Calculated properties

crystal, case, theory, remark, result
"distorted cubic TaN(100), bare", "reaction MoOF4 → MoF4* + O*, 1.54 nm² cell", r2SCAN+rVV10, a structure isn't fully relaxed; the ideal slab's distortion is peculiar to this cell, d_TS(Mo–O) of the bond cleaved in the reaction 3.15 angstrom; lower limit of the transition-state imaginary frequency 134 cm^-1; zero-point energy difference between the transition state and the separated reactants 0.00 eV
amorphous Ta₂O₅ film surface with an areal OH density of 4.7/nm², "reaction Mo(MeCp)(CO)2(NO) → Mo(MeCp)(CO)(NO)* + CO (Mo(MeCp)(CO)2(NO) = dicarbonyl(methylcyclopentadienyl)(nitrosyl)molybdenum), 1.27 nm² cell", r2SCAN+rVV10, one patch of a glass that a learned potential made; other bonds change too; the slab has a lower form, Mo–O separation at the saddle point for the bond that forms 2.14 angstrom; d_TS(Mo–C) of the bond cleaved in the reaction 2.62 angstrom; lower limit of the transition-state imaginary frequency 195 cm^-1